DFT results

low-density amorphous structure of InGaZnO4 at 5.24 grams per cubic centimetre, O atom (neighbours Zn at 2.04 Å (which has 4 O), In at 2.08 Å (5 O), In at 2.14 Å (5 O), In at 2.16 Å (6 O)), pristine structure from quench run 4, 1 eV line broadening, absolute energy scale set by the measured peak of ZnO / r2SCAN with half a core hole (remark: such values missed their lab check; a learned potential made the glass) / E_onset (O K-edge, σ = 0.25 Mb) 531.54 eV / normalized first moment of the O K-edge XAS spectrum over 528–548 eV 538.75 eV / O K-edge XAS peak position (1st of 2 peaks) 533.6 eV / photon energy of O K-edge absorption peak 2 of 2 539.6 eV